DFT results

| crystal | symmetry | system | method | remark | substitution energy [eV] |
|---|---|---|---|---|---|
| cubic KNaTa2O6 | Fm-3m | lead at the sodium position (PbNa), substitution level 1/4 | DFT (PBEsol) | doubtful | 2.13 |
| CoFe | P-6m2 | Mn substituting for Fe, 1 in 18 | DFT (PBEsol) | doubtful: it relaxed to a cell whose proportions differ from the given one's by over 8% | -0.84 |
| tetragonal KNaLaNbO5 | P4/nmm | germanium at the niobium position (GeNb), substitution level 1/4 | DFT (PBEsol) | - | 5.77 |
| monoclinic CdAt3 | C2 | tellurium at the astatine position (TeAt) (site 1 of 4), substitution level 1/24 | DFT (PBEsol) | - | 1.40 |
| orthorhombic RuB2 | - | yttrium at the ruthenium position (YRu), substitution level 1/8 | PET-OMAD-S (machine-learned potential) | - | 3.16 |
| Mo3S3I | R-3 | Br substituting for I, 1 in 4 | r2SCAN+SOC | - | -0.52 |
| orthorhombic Cu3VS2Te2 | Cmm2 | zinc at the copper position (Zn_Cu) (site 2 of 2), substitution level 1/12 | hybrid DFT (HSE06) | doubtful: it includes the strain energy of another functional's geometry | -0.07 |
| monoclinic La2Ni2Ga | C2/c | cadmium at the gallium position (CdGa), substitution level 1/6 | DFT (r2SCAN) | - | 0.86 |
| triclinic Ag2W2O7 | P-1 | molybdenum at the tungsten position (MoW) (5-fold site), substitution level 1/8 | DFT (PBEsol) | - | 0.71 |
| NbCo4Ni | F-43m | W substituting for Nb, 1 in 4 | AM05 | doubtful: it includes the strain energy of another functional's geometry | 0.86 |
| tetragonal Y2MnPt3Si4 | P-4m2 | nickel at the manganese position (NiMn), substitution level 1/4 | DFT (r2SCAN) | doubtful: the cells may be in different spin or electronic states, so their differences needn't come from the stated change | -3.15 |
| Zr2NbSe6 | - | I substituting for Se (next to 1 Nb and 2 Zr) in a sheet, 1 in 18 | DFT (PBEsol) | - | 0.19 |